Calculated properties

| compound | symmetry | system | functional | remark | surface energy [J/m2] | experiment |
|---|---|---|---|---|---|---|
| 4H-Cu (0001) | P63/mmc | thickness t = 6.2 Å | PBE | doubtful: it includes the strain energy of another functional's geometry | 1.32 | Cu (Fm-3m): mean surface energy = 1.78 J/m² |
| AgAs2CuS2 (100) | Pmn21 | thickness t = 7.8 Å | LDA | doubtful: it includes the strain energy of another functional's geometry | 0.64 | - |
| CuInTe2 (copper indium telluride) | C2/m | (010)-oriented surface, thickness t = 4.1 Å | PET-OMAD-S (machine-learned potential) | - | 0.29 | - |
| MnP-type CoP (100) | - | thickness t = 7.5 Å | LDA | doubtful: it includes the strain energy of another functional's geometry | 2.59 | - |